A-type Lu<sub>2</sub>O<sub>3</sub> (#164), (0001) face, 17.2 Å thin film by GGA-PBEsol => nearest-neighbor distance averaged over all atoms 2.217 Å, extent of the slab's atomic coordinates along the surface normal 15.61 Å, minimum interatomic distance 2.142 Å
Cu2GaAlSe4 (I-4), neutral Cu vacancy (site 2 of 2), 40-atom cell by GGA-PBEsol => avg. 1NN radial relaxation around the defect (+ outward, − inward) -0.122 Å, largest displacement of a host atom 0.127 Å
SnZnPAs (#9) by PET-OMAD-S (machine-learned potential) => G<sub>VRH</sub> 32.06 GPa, Hill-averaged Young's modulus 82.39 GPa, Voigt-Reuss-Hill Poisson ratio ν<sub>VRH</sub> 0.285, longitudinal acoustic velocity (polycrystalline average) 4.571 km/s, transverse elastic wave velocity in the polycrystal 2.507 km/s, θ<sub>D</sub>^el 290.1 K
NaHFCl (#160), (11-20) face, 8.1 Å thin film by r²SCAN => calculated direct band gap 5.755 eV
Ge (#164), substitutional aluminum impurity (AlGe), site fraction 1/36 by LDA (remark: doubtful: it includes the strain energy of another functional's geometry) => substitution energy 0.07 eV
δ-MoN (#186) by revPBE => density of states within about 0.4 eV of the Fermi energy 0.413 states/eV per atom
PbGe (F-43m), (110) surface, 6.8 Å film by LDA => E<sub>vac</sub> − E<sub>F</sub> 4.74 eV
ordered Hf<sub>0.5</sub>Zr<sub>0.5</sub>Si<sub>0.5</sub>Ge<sub>0.5</sub>O<sub>4</sub> (#6) by GGA-PBEsol => average electron effective mass 0.80 m_e
In3P2Sb (I-4m2), (100) surface, 4.3 Å film by HSE06 => calculated direct band gap 1.768 eV
Fe2S3 (R-3c) by GGA-PBEsol => cell parameter a 5.779 Å, lattice parameter c 13.75 Å, ρ 5.206 g cm⁻³, nearest-neighbor distance averaged over all atoms 2.217 Å, minimum interatomic distance 2.217 Å; vs experiment: Fe2S3 (phase not stated): density = 4.3 g/cm³ (293 K)
ZnPbS<sub>2</sub> (#8) by GGA-PBE => calculated band gap 1.09 eV
Sn<sub>2</sub>ZrS<sub>6</sub>, antimony on the tin site (SbSn) in a sheet, site fraction 1/6 by GGA-PBEsol (remark: doubtful) => total spin moment per cell 0.007 μ_B, maximum atom-resolved spin moment 0.001 μ_B